{"formula": "rhombohedral Pd2CuIn4", "sg": "R-3m", "xc": "PBEsol", "density of states N(E) averaged over approximately E_F ± 0.4 eV [states/eV per atom]": 0.428}
{"formula": "Hf2Zr3N4", "sg": "P-3m1", "case": "neutral Zr vacancy (3-fold site), 36-atom cell", "xc": "PBEsol", "density of states N(E) averaged over approximately E_F ± 0.4 eV [states/eV per atom]": 0.455}
{"formula": "tetragonal Co2Al3", "sg": "I4/mmm", "xc": "mBEEF", "density of states N(E) averaged over approximately E_F ± 0.4 eV [states/eV per atom]": 0.265, "spin polarization near the Fermi level [%]": 46.29, "largest single-site spin moment (m_max) [μB]": 0.751}
{"formula": "rhombohedral MgRh2BiO6", "sg": "R3", "case": "C at the O position (C_O) (3-fold site), site fraction 1/24", "xc": "PBEsol", "density of states N(E) averaged over approximately E_F ± 0.4 eV [states/eV per atom]": 0.297}
{"formula": "rhombohedral Y8GaP3Se4", "sg": "R-3m", "case": "neutral Se-on-P antisite (Se_P), supercell of 32 atoms", "xc": "optB86b-vdW", "density of states N(E) averaged over approximately E_F ± 0.4 eV [states/eV per atom]": 0.330}
{"formula": "tetragonal ordered W0.625Mo0.375", "sg": "P4/mmm", "case": "neutral W vacancy defect (v_W) (site 2 of 3), supercell of 32 atoms", "xc": "r2SCAN+rVV10", "density of states N(E) averaged over approximately E_F ± 0.4 eV [states/eV per atom]": 0.547}
{"formula": "cubic TiCoPdGa", "sg": "F-43m", "case": "Hg at the Ga position (Hg_Ga), site fraction 1/8", "xc": "PBEsol", "remark": "doubtful", "density of states N(E) averaged over approximately E_F ± 0.4 eV [states/eV per atom]": 0.754, "largest single-site spin moment (m_max) [μB]": 0.881, "spin polarization near the Fermi level [%]": -1.68}
{"formula": "ScHfCo4", "sg": "F-43m", "xc": "PBEsol", "density of states N(E) averaged over approximately E_F ± 0.4 eV [states/eV per atom]": 1.268}
{"formula": "tetragonal Hf2NbAg", "sg": "P4/mmm", "case": "neutral Hf-on-Nb antisite (Hf_Nb), supercell of 32 atoms", "xc": "r²SCAN", "density of states N(E) averaged over approximately E_F ± 0.4 eV [states/eV per atom]": 0.988}
{"formula": "CaPdRuGe2", "sg": "I-4m2", "case": "Pt substituting for Pd, 1 in 5", "xc": "r²SCAN", "density of states N(E) averaged over approximately E_F ± 0.4 eV [states/eV per atom]": 0.363}
{"formula": "monoclinic CrPt4", "sg": "C2/m", "case": "neutral Pt vacancy defect (v_Pt) (site 2 of 2), supercell of 30 atoms", "xc": "r²SCAN", "density of states N(E) averaged over approximately E_F ± 0.4 eV [states/eV per atom]": 1.081, "spin polarization near the Fermi level [%]": 0.49, "total spin moment per cell [μB]": 0.477, "largest single-site spin moment (m_max) [μB]": 3.209}
{"formula": "trigonal Ti2As", "sg": "P31m", "case": "neutral As vacancy defect (v_As) (site 2 of 2), supercell of 54 atoms", "xc": "rev-vdW-DF2", "density of states N(E) averaged over approximately E_F ± 0.4 eV [states/eV per atom]": 0.870}
{"formula": "monoclinic Ca3Pt7Zn2", "sg": "C2/m", "case": "neutral Pt vacancy defect (v_Pt) (7-fold site), supercell of 36 atoms", "xc": "r2SCAN+SOC", "density of states N(E) averaged over approximately E_F ± 0.4 eV [states/eV per atom]": 0.467}
{"formula": "tetragonal NbWMo14", "sg": "P4/mmm", "xc": "WC", "density of states N(E) averaged over approximately E_F ± 0.4 eV [states/eV per atom]": 0.610}
{"formula": "orthorhombic Hf3CSb", "sg": "Cmcm", "xc": "r2SCAN+D3(BJ)-ATM", "density of states N(E) averaged over approximately E_F ± 0.4 eV [states/eV per atom]": 0.384}
{"formula": "tetragonal MgSc2Ru4Al", "sg": "P4/mmm", "xc": "r2SCAN-L", "density of states N(E) averaged over approximately E_F ± 0.4 eV [states/eV per atom]": 0.991}
{"formula": "MgAu6In", "sg": "P-6m2", "xc": "PBEsol", "remark": "doubtful", "density of states N(E) averaged over approximately E_F ± 0.4 eV [states/eV per atom]": 0.327}
{"formula": "rhombohedral CaCu4P2", "sg": "R-3m", "case": "Co at the Cu position (Co_Cu) (6-fold site), site fraction 1/16", "xc": "BEEF-vdW", "density of states N(E) averaged over approximately E_F ± 0.4 eV [states/eV per atom]": 0.294}
{"formula": "AgInS2", "sg": "Pmn21", "xc": "HSE06", "density of states N(E) averaged over approximately E_F ± 0.4 eV [states/eV per atom]": 0.026}
{"formula": "Ca5Ir3O12", "sg": "P-62m", "xc": "TM", "density of states N(E) averaged over approximately E_F ± 0.4 eV [states/eV per atom]": 0.545}
{"formula": "CrIr3", "sg": "Pm-3m", "case": "Ru substituting for Cr, 1 in 8", "xc": "LDA", "density of states N(E) averaged over approximately E_F ± 0.4 eV [states/eV per atom]": 0.869, "spin polarization near the Fermi level [%]": 22.22, "largest single-site spin moment (m_max) [μB]": 1.545}
{"formula": "ZrTi3Nb3", "sg": "P21/m", "xc": "rMS-RPBEl", "density of states N(E) averaged over approximately E_F ± 0.4 eV [states/eV per atom]": 1.424}
{"formula": "monoclinic Sr2Pd2Zn3", "sg": "C2/m", "xc": "r²SCAN", "density of states N(E) averaged over approximately E_F ± 0.4 eV [states/eV per atom]": 0.412}
{"formula": "tetragonal Ru2FeAl", "sg": "P4/mmm", "case": "neutral Fe-on-Al antisite (Fe_Al), supercell of 32 atoms", "xc": "r2SCAN+rVV10", "density of states N(E) averaged over approximately E_F ± 0.4 eV [states/eV per atom]": 0.610, "spin polarization near the Fermi level [%]": 27.17, "total spin moment per cell [μB]": 29.93, "largest single-site spin moment (m_max) [μB]": 3.229}
{"formula": "gamma2-Cr5Al8", "case": "Mn at the Cr position (Mn_Cr) (next to 3 Al and 9 Cr), site fraction 1/10", "xc": "r²SCAN", "remark": "doubtful", "density of states N(E) averaged over approximately E_F ± 0.4 eV [states/eV per atom]": 0.506, "spin polarization near the Fermi level [%]": -26.77, "total spin moment per cell [μB]": 6.724, "largest single-site spin moment (m_max) [μB]": 2.420}
{"formula": "tetragonal CaPt2ZnSi", "sg": "P4/nmm", "case": "neutral Pt vacancy defect (v_Pt) (5-fold site), supercell of 30 atoms", "xc": "PBEsol", "density of states N(E) averaged over approximately E_F ± 0.4 eV [states/eV per atom]": 0.484}
{"formula": "cubic ErAuPb", "sg": "F-43m", "xc": "rMS-RPBEl", "density of states N(E) averaged over approximately E_F ± 0.4 eV [states/eV per atom]": 1.598, "spin polarization near the Fermi level [%]": -86.11, "largest single-site spin moment (m_max) [μB]": 2.662}
{"formula": "tetragonal Sr5Au4Ge", "sg": "P4/mmm", "case": "La at the Sr position (La_Sr) (site 3 of 3), site fraction 1/20", "xc": "r2SCAN+D3(BJ)", "density of states N(E) averaged over approximately E_F ± 0.4 eV [states/eV per atom]": 0.554}
{"formula": "Sr3TiFe2O9", "sg": "P-3m1", "case": "neutral O vacancy (next to 1 Fe and 1 Ti), 45-atom cell", "xc": "r²SCAN", "density of states N(E) averaged over approximately E_F ± 0.4 eV [states/eV per atom]": 0.130, "total spin moment per cell [μB]": 25.92, "largest single-site spin moment (m_max) [μB]": 3.719}
{"formula": "tetragonal La2Pd3InSi4", "sg": "P-4m2", "xc": "HSE06", "density of states N(E) averaged over approximately E_F ± 0.4 eV [states/eV per atom]": 0.257}
{"formula": "monoclinic Ca3Ga5", "sg": "P2_1/m", "case": "Si at the Ga position (Si_Ga) (site 1 of 3), site fraction 1/20", "xc": "WC", "density of states N(E) averaged over approximately E_F ± 0.4 eV [states/eV per atom]": 0.322}
{"formula": "Ru2IrNiAl4", "sg": "R-3m", "case": "neutral Ir vacancy, 32-atom cell", "xc": "BLYP", "density of states N(E) averaged over approximately E_F ± 0.4 eV [states/eV per atom]": 0.239}